Computed values

[DFT-PBEsol] orthorhombic Fe2CoNi (space group No. 47): density of states within about 0.2 eV of the Fermi level = 1.067 states/eV per atom, mean Fermi velocity = 2.872 10⁵ m/s, spin polarisation near the Fermi level = -41.04 %, largest spin moment on one atom = 2.487 μB
[rSCAN] rhombohedral ordered CdSe0.5Te0.5 (space group No. 166): density of states within about 0.2 eV of the Fermi level = 0.225 states/eV per atom, mean Fermi velocity = 4.504 10⁵ m/s
[TPSS] hcp Re (space group P63/mmc), at 2.5 GPa: density of states within about 0.2 eV of the Fermi level = 0.835 states/eV per atom, mean Fermi velocity = 5.516 10⁵ m/s
[DFT-PBE] orthorhombic SrCuO2: density of states within about 0.2 eV of the Fermi level = 0.179 states/eV per atom
[DFT (r2SCAN)] SrTiNi2Zn (space group Amm2), -2% biaxial strain in the (001) plane: density of states within about 0.2 eV of the Fermi level = 0.714 states/eV per atom, energy relative to the unstrained cell = 3.316 meV/atom, mean in-plane stress, positive in tension = -1.357 GPa
[DFT-PBEsol] Ge5Sn3 (space group Pm): density of states within about 0.2 eV of the Fermi level = 0.066 states/eV per atom
[r2SCAN+SOC] W3Ta3PtAg (space group Pmmm): density of states within about 0.2 eV of the Fermi level = 0.745 states/eV per atom
[rev-vdW-DF2] LiAc4HgGe2 (space group R-3m), +3% uniaxial strain along [0001], other dimensions held: density of states within about 0.2 eV of the Fermi level = 1.016 states/eV per atom
[DFT-PBE] TaAs (space group F-43m): density of states within about 0.2 eV of the Fermi level = 1.219 states/eV per atom, mean Fermi velocity = 2.776 10⁵ m/s, energy relative to the I41md structure = 1058 meV/atom
[DFT-PBEsol] tetragonal IrCuAl2 (space group No. 99): density of states within about 0.2 eV of the Fermi level = 0.428 states/eV per atom, mean Fermi velocity = 4.155 10⁵ m/s
[DFT (LDA)] rutile RhO2, +0.75% uniaxial strain along [110]: density of states within about 0.2 eV of the Fermi level = 0.579 states/eV per atom, energy relative to the unstrained cell = 0.850 meV/atom, uniaxial stress, positive in tension = 3.440 GPa
[DFT (LDA)] hexagonal MoNI (space group No. 187), at 1.5 GPa: density of states within about 0.2 eV of the Fermi level = 0.414 states/eV per atom
[DFT-PBE] tetragonal Cs2LiInI6 (space group No. 123), at 2 GPa: density of states within about 0.2 eV of the Fermi level = 0.239 states/eV per atom
[optB88-vdW] monoclinic ordered CdS0.25Se0.75 (space group No. 10), at 6 GPa (remark: doubtful): density of states within about 0.2 eV of the Fermi level = 0.134 states/eV per atom
[DFT (r2SCAN)] rhombohedral ordered In0.5Ga0.5P0.5Sb0.5 (space group No. 160): density of states within about 0.2 eV of the Fermi level = 0.113 states/eV per atom
[DFT-PBE] Heusler MgNi2In: density of states within about 0.2 eV of the Fermi level = 0.613 states/eV per atom, mean Fermi velocity = 5.662 10⁵ m/s
[DFT (r2SCAN)] orthorhombic Pt2PdGe2 (space group No. 38), at 2.5 GPa: density of states within about 0.2 eV of the Fermi level = 0.369 states/eV per atom
[DFT-PBEsol] beta-Sn, +3% biaxial strain in the (001) plane: density of states within about 0.2 eV of the Fermi level = 0.492 states/eV per atom, mean Fermi velocity = 12.74 10⁵ m/s, mean in-plane stress, positive in tension = 2.988 GPa
[rSCAN] orthorhombic Sc2ZrAs2S2 (space group No. 47), -1.5% biaxial strain in the (010) plane: density of states within about 0.2 eV of the Fermi level = 0.360 states/eV per atom
[DFT-PBE] tetragonal Ta2Zr2CN3 (space group No. 123), at 8 GPa: density of states within about 0.2 eV of the Fermi level = 0.353 states/eV per atom
[DFT-PBEsol] tetragonal PbTi2ZrO6 (space group No. 123): density of states within about 0.2 eV of the Fermi level = 0.530 states/eV per atom, spin polarisation near the Fermi level = 34.94 %, largest spin moment on one atom = 0.505 μB
[DFT-PBE] B1 SiC, +3.6% uniaxial strain along [111]: density of states within about 0.2 eV of the Fermi level = 0.165 states/eV per atom, mean Fermi velocity = 5.876 10⁵ m/s, uniaxial stress, positive in tension = 21.96 GPa
[DFT (LDA)] B2 AuZn (space group Pm-3m), at 15 GPa: density of states within about 0.2 eV of the Fermi level = 0.217 states/eV per atom, mean Fermi velocity = 15.56 10⁵ m/s
[revPBE+D3(BJ)] cubic Al (space group No. 225): density of states within about 0.2 eV of the Fermi level = 0.364 states/eV per atom, mean Fermi velocity = 14.84 10⁵ m/s, shear modulus (Hill average) = 48.63 GPa, Young's modulus (Hill average) = 124.7 GPa, elastic constant C11 = 152.9 GPa, elastic constant C12 = 66.78 GPa; vs experiment: shear modulus = 26 GPa (bulk), Young's modulus = 70 GPa (fcc), C11 = 108.2 GPa (fcc), C12 = 62 GPa (fcc)
[DFT-PBE] orthorhombic CoNiB (space group No. 46), -1.5% biaxial strain in the (001) plane, other dimensions held: density of states within about 0.2 eV of the Fermi level = 1.009 states/eV per atom, spin polarisation near the Fermi level = -32.17 %, largest spin moment on one atom = 0.361 μB, mean in-plane stress, positive in tension = -9.313 GPa
[optB88-vdW] orthorhombic AuYH4 (space group No. 65), at 4.5 GPa (remark: doubtful: the k-mesh, or the interpolation on it, may be too coarse): density of states within about 0.2 eV of the Fermi level = 0.086 states/eV per atom
[PW91] cubic LaFeO3 (space group No. 221): density of states within about 0.2 eV of the Fermi level = 0.486 states/eV per atom, spin polarisation near the Fermi level = -55.45 %, largest spin moment on one atom = 2.661 μB; vs experiment: LaFeO3 (Pnma): ordered moment = 4.6 μB (for Fe)
[DFT-PBEsol] tetragonal EuTiO2S (space group No. 123) (remark: doubtful): density of states within about 0.2 eV of the Fermi level = 0.697 states/eV per atom, spin polarisation near the Fermi level = 76.62 %
[optB86b-vdW] rhombohedral GeSb2S4 (space group No. 166), -1% biaxial strain in the (0001) plane: density of states within about 0.2 eV of the Fermi level = 0.362 states/eV per atom
[DFT-PBE] trigonal ordered PbGe0.5Sn0.5 (space group No. 156): density of states within about 0.2 eV of the Fermi level = 0.306 states/eV per atom, mean Fermi velocity = 3.929 10⁵ m/s
[DFT-PBE] hexagonal ZrRuSi (space group No. 189), at 6 GPa (remark: doubtful): density of states within about 0.2 eV of the Fermi level = 0.431 states/eV per atom
[DFT-PBEsol] C49 TiSi2 (space group No. 63), +1.5% uniaxial strain along [010], other dimensions held: density of states within about 0.2 eV of the Fermi level = 0.265 states/eV per atom, energy relative to the unstrained cell = 1.779 meV/atom, uniaxial stress, positive in tension = 3.003 GPa